First-principles data

| Crystal | Case | Method | Remark | Shift of the onset of the O K-edge absorption (relative to the same atom without the defect) [eV] | Shift of the centroid of the O K-edge absorption (relative to the same atom without the defect) [eV] |
|---|---|---|---|---|---|
| amorphous InGaZnO4 (cooled at 270 K/ps) | O atom (neighbours Zn at 1.98 Å (which has 4 O), Zn at 1.99 Å (5 O), In at 2.04 Å (4 O), Zn at 2.18 Å (4 O); 3.21 Å from the defect) at an O vacancy (charge +2; the missing O was bonded to 2 In and 1 Ga; nearest metals Ga at 1.9 Å, In at 2.4 Å, In at 2.6 Å, Ga at 3.5 Å and Ga at 3.5 Å) | r2SCAN with half a core hole | such values missed their lab check; a learned potential made the glass | -0.75 | -0.19 |